At the r2SCAN meta-GGA level, AlBAsSb [R3m] shows a density of states within about 0.2 eV of the Fermi level of 0.161 states/eV per atom and a mean Fermi velocity of 3.921 10⁵ m/s.
At the r2SCAN meta-GGA level, orthorhombic PdSn (100) (6.1 Å film) (remark: doubtful) shows a density of states within about 0.2 eV of the Fermi level of 0.550 states/eV per atom.
At the r2SCAN meta-GGA level, a neutral missing Sn atom (site 1 of 3) in PbSnSe2 [P1] (24-atom cell, from the pure elements) (remark: doubtful: it includes the strain energy of another functional's geometry) shows a formation energy of 0.74 eV.
According to DFT (PBEsol), a neutral missing Co atom in FeCoNi [I4mm] (27-atom cell) has a density of states within about 0.4 eV of the Fermi level of 1.077 states/eV per atom, a spin polarisation near the Fermi level of -48.16 %, a net spin moment of the cell of 41.65 μB and a largest spin moment on one atom of 2.559 μB.
According to SevenNet-l3i5 (machine-learned potential), MgZnCdO3 [Cm] has a bulk modulus of 110 GPa.
At the PET-OMat-S (machine-learned potential) level, Pd2LiBi [P4/mmm] shows a volume of 17.9 Å³ per atom.
According to DFT-LDA, a neutral missing Br atom in Cs3RbBr2I2 [R-3m] (32-atom cell) (remark: doubtful: the moment doesn't fit the electron count, so bands are partly filled on this k-mesh) has a net spin moment of the cell of 0.559 μB and a largest spin moment on one atom of 0.071 μB.
According to PBEsol0, Ga substituting for Li in LiH (lithium hydride) [Fm-3m] (1 in 27) (remark: doubtful) has a calculated widest gap near the Fermi level of 2.118 eV.
At the DFT (PBEsol) level, BaAl2B2O7 [R32] shows a mean electron effective mass of 0.54 electron masses.
At the DFT (PBEsol) level, the (10-10) surface of Ba2TiNbS6 [P-3m1] (11.7 Å film) shows a work function of 3.77 eV.
According to DFT (PBE), CoNi3Si4 (001) [P2_1/m] (7.7 Å film) has a surface energy of 1.92 J/m².
At the PBE+D3(BJ) level, an ultrathin sheet of CdI2-type magnesium iodide [P-3m1] (2 layers) shows an ionization potential of 6.33 eV.
At the LAK level, HgZnSe2 (11-20) [P3m1] (8.3 Å film) shows a calculated band gap of 1.70 eV.
At the r2SCAN meta-GGA level, PtNiGeSi (100) [Pmn2_1] (5.3 Å film) shows a work function of 4.63 eV.
According to DFT (PBE), a neutral missing Sc atom (14-fold site) in Sc2In [P6_3/mmc] (36-atom cell) has a mean outward shift of the defect site's first shell of neighbours of -0.035 Å and a largest shift of a host atom of 0.397 Å.
According to PET-OMAD-S+D3(BJ) (machine-learned potential), MgCdTe2 (110) [I-42d] (9.1 Å film) has a surface energy of 0.50 J/m².
According to r2SCAN meta-GGA, HfSnO4 (100) [Cmmm] (10.1 Å film) has a calculated smallest direct gap of 1.782 eV.
At the DFT (PBE) level, a neutral Ni antisite on the Zr site in AuBe5-type ZrNi5 [F-43m] (24-atom cell) shows a net spin moment of the cell of 1.72 μB and a largest spin moment on one atom of 0.281 μB.
At the revPBE level, the (110) surface of zinc-blende GaAs [F-43m] (16.0 Å film) shows an ionization potential of 4.80 eV. When it is measured, the ionisation energy is 5.48 eV (single crystal, (110) face, 1x1 surface).
According to DFT (PBEsol), the (11-20) surface of PtCoO2 [R-3m] (5.6 Å film) has a surface energy of 1.90 J/m².
At the HSE06@PBE level, CdHgZn2S4 [Pm] shows a calculated band gap of 1.86 eV.
According to DFT (PBE), RhCo (10-10) [R-3m] (4.6 Å film) has a mean distance to the nearest neighbour of 2.459 Å, a distance between the film's outermost nuclei of 3.445 Å and a shortest distance between two atoms of 2.404 Å.
According to DFT (PBEsol), HfSn2 (0001) [P6_222] (7.7 Å film) has a work function of 4.11 eV.
At the r2SCAN meta-GGA level, a neutral missing Nb atom in Ta2NbC3 [P-3m1] (24-atom cell) shows a density of states within about 0.4 eV of the Fermi level of 0.267 states/eV per atom.
According to HSE06@PBE, B4 magnesium oxide (10-10) (11.5 Å film) has an ionization potential of 6.76 eV. Measurements on MgO (Fm-3m) find an ionisation energy of 6.7 eV (MIES).
According to r2SCAN meta-GGA, a neutral missing Zr atom in HfZrN2 [P-6m2] (36-atom cell) has a mean outward shift of the defect site's first shell of neighbours of 0.099 Å and a largest shift of a host atom of 0.101 Å.
According to DFT (PBE), chalcopyrite magnesium silicon phosphide (110) [I-42d] (4.1 Å film) has an electron affinity of 4.22 eV.
According to r2SCAN meta-GGA, BaSrTi2O6 (BST50) [Fm-3m] (remark: doubtful: it includes the strain energy of another functional's geometry) has an energy of mixing from SrTiO3 and BaTiO3 in the I4/mcm structure of 8.912 meV/atom.
At the PBE0@PBE level, the (100) surface of Al4N3F3 [C2] (8.1 Å film) shows an ionization potential of 6.09 eV.
According to DFT (PBE), the (001) facet of Cu (copper) (5.4 Å film) (remark: doubtful: it includes the strain energy of another functional's geometry) has a surface energy of 1.48 J/m². As measured, Cu (Fm-3m) has a mean surface energy of 1.65 J/m².
At the DFT-LDA level, a neutral Ga self-interstitial in Sc2InGaO6 [R3] (40-atom cell, from the pure elements) (remark: doubtful: it includes the strain energy of another functional's geometry) shows a formation energy of 4.80 eV.
At the LAK level, Na3WN3 [Cc] shows a calculated widest gap near the Fermi level of 2.189 eV and a calculated gap between filled and empty levels of 2.189 eV.